| Crystal | Case | Theory | Remark | Total net spin on rhenium atoms [electrons] | Total net spin on silicon atoms [electrons] |
|---|---|---|---|---|---|
| diamond cubic Si | interstitial Re atom (Re_i), charge state 0, S = 1/2, approximate D_2 symmetry | PBEsol on HSE06 geometries | not a gapped ground state in this method; sensitive to the k-mesh | 0.17 | 0.83 |